Calculated properties

Crystal	System	Theory	Remark	Orientationally averaged ε∞
Hf0.5Zr0.5O2 (polar orthorhombic, No. 29) doped with Y and Ta on 6.25% and 6.25% of the cation sites respectively	relaxed lattice parameters and positions (zero stress), one Hf14Zr14Y2Ta2O64 SQS, no configurational averaging	PBEsol	not checked against measurements	5.34
monoclinic (P21/c) ZrO2 with Si on 6.25% of the cation sites, with the dopants filling adjacent cation planes in turn, normal to the polar phase's b axis	stress-free, Zr30Si2O64 cell	HSE06	not checked against measurements	4.44
tetragonal (P42/nmc) ZrO2 with Sc on 6.25% of the cation sites and compensating vacancies on 1.56% of the O sites	clamped to the polar phase's (111) plane at +2% biaxial strain, in its own lowest orientation, one quasi-random Zr30Sc2O63 cell	r2SCAN	not checked against measurements; the tetragonal cell is distorted, and is tetragonal only on average	4.95
P21/c-phase HfO2 with 6.25% of cation sites La, 6.25% of cation sites Y and 3.12% of O sites vacant to compensate charge	relaxed lattice parameters and positions (zero stress), one Hf28La2Y2O62 SQS, no configurational averaging	LDA	not checked against measurements	4.91
tetragonal polymorph of ZrO2 (P42/nmc) with 12.5% of its cation sites taken by In and 12.5% by Ta	relaxed lattice parameters and positions (zero stress), one Zr24In4Ta4O64 SQS, no configurational averaging	LDA	not checked against measurements	5.54
monoclinic (P21/c) ZrO2 with La on 6.25% of the cation sites, Ge on 3.12% of the cation sites and compensating vacancies on 1.56% of the O sites	stress-free, one quasi-random Zr29La2GeO63 cell	HSE06	not checked against measurements	4.43
polar orthorhombic (Pca2_1) HfO2, Gd on 3.12% of cation sites, Sc on 3.12% of cation sites, compensating O vacancies on 1.56% of O sites	relaxed lattice parameters and positions (zero stress), one Hf30GdScO63 SQS, no configurational averaging	r²SCAN+rVV10	not checked against measurements	4.68
(Y,Sc):ZrO2, tetragonal P42/nmc, 3.12% Y plus 3.12% Sc cation-site substitution with compensating vacancies on 1.56% of O sites	relaxed lattice parameters and positions (zero stress), one Zr30YScO63 SQS, no configurational averaging	LDA	not checked against measurements	5.53
polar orthorhombic (Pca21) HfO2 with Lu on 18.8% of the cation sites and compensating vacancies on 4.69% of the O sites	stress-free, one quasi-random Hf26Lu6O61 cell	r2SCAN	not checked against measurements; the polar phase is strongly distorted; a more distorted form of the stress-free polar phase is lower	4.52
tetragonal polymorph of ZrO2 (P42/nmc) with 3.12% of its cation sites taken by Zn and 3.12% by Mo	relaxed lattice parameters and positions (zero stress), one Zr30ZnMoO64 SQS, no configurational averaging	r2SCAN	not checked against measurements	5.11
anion-doped polar o-HfO2 with 3.12% of the anion sites occupied by N and 1.56% of the O sites vacant as charge compensation	Hf32O61N2 supercell, cell shape and volume relaxed to zero stress	HSE06	not checked against measurements	4.48
polar orthorhombic (Pca2_1) Hf0.5Zr0.5O2, La on 6.25% of cation sites, Sc on 6.25% of cation sites, compensating O vacancies on 3.12% of O sites	relaxed lattice parameters and positions (zero stress), one Hf14Zr14La2Sc2O62 SQS, no configurational averaging	HSE06	not checked against measurements; the polar phase is strongly distorted	4.46
polar orthorhombic (Pca21) ZrO2 with Ce on 6.25% of the cation sites, with the dopants filling adjacent cation planes in turn, normal to the polar phase's c axis	stress-free, Zr30Ce2O64 cell	PBEsol	not checked against measurements	5.67
monoclinic HfO2 (P21/c) alloyed with Ti at 3.12% of the metal sites	relaxed lattice parameters and positions (zero stress), one Hf31TiO64 SQS, no configurational averaging	r2SCAN	not checked against measurements	4.61
tetragonal (P42/nmc) HfO2 with Ba on 9.38% of the cation sites and compensating vacancies on 4.69% of the O sites	stress-free, one quasi-random Hf29Ba3O61 cell	HSE06	not checked against measurements; the tetragonal cell is distorted, and is tetragonal only on average	4.32
t-HfO2:Ba (P42/nmc) with 3.12% Ba on the cation sublattice and 1.56% charge-compensating V_O on the O sublattice	relaxed lattice parameters and positions (zero stress), one Hf31BaO63 SQS, no configurational averaging	r²SCAN+rVV10	not checked against measurements; the tetragonal cell is distorted, and is tetragonal only on average	4.74
tetragonal (P42/nmc) ZrO2 with Sn on 6.25% of the cation sites and uncompensated vacancies on 3.12% of the O sites	stress-free, one quasi-random Zr30Sn2O62 cell	r2SCAN	not checked against measurements	5.23
tetragonal (P42/nmc) ZrO2 with Al on 6.25% of the cation sites and compensating vacancies on 1.56% of the O sites	clamped to the polar phase's (001) plane at +1% biaxial strain, in its own lowest orientation, one quasi-random Zr30Al2O63 cell	r2SCAN	not checked against measurements; the tetragonal cell is distorted, and is tetragonal only on average	4.70
P21/c ZrO2 with 6.25% of the cations replaced by Si and 6.25% by Ti	relaxed lattice parameters and positions (zero stress), one Zr28Si2Ti2O64 SQS, no configurational averaging	r²SCAN+rVV10	not checked against measurements; the monoclinic phase is strongly distorted	4.86
HfO2 (polar orthorhombic, No. 29) doped with Nb on 3.12% of cation sites and N on 1.56% of anion sites	relaxed lattice parameters and positions (zero stress), one Hf31NbO63N SQS, no configurational averaging	LDA	not checked against measurements	5.28
P21/c Hf0.5Zr0.5O2 with 6.25% of the cations replaced by Ba and 12.5% by Ta	relaxed lattice parameters and positions (zero stress), one Hf13Zr13Ta4Ba2O64 SQS, no configurational averaging	LDA	not checked against measurements	5.26
ZrO2 (polar orthorhombic, No. 29) doped with Y and V on 9.38% and 9.38% of the cation sites respectively	relaxed lattice parameters and positions (zero stress), one Zr26Y3V3O64 SQS, no configurational averaging	LDA	not checked against measurements	5.72
vacancy-compensated Ba-doped Hf0.5Zr0.5O2 (monoclinic, P21/c) with 6.25% Ba on cation sites and 3.12% vacancies on O sites	relaxed lattice parameters and positions (zero stress), one Hf15Zr15Ba2O62 SQS, no configurational averaging	r2SCAN	not checked against measurements	4.66
tetragonal (P42/nmc) ZrO2 doped with 18.8 at.% Ge (cation basis)	relaxed lattice parameters and positions (zero stress), one Zr26Ge6O64 SQS, no configurational averaging	r2SCAN	not checked against measurements; the tetragonal cell is distorted, and is tetragonal only on average; the atoms moved further after the cell was relaxed, which leaves some stress	4.90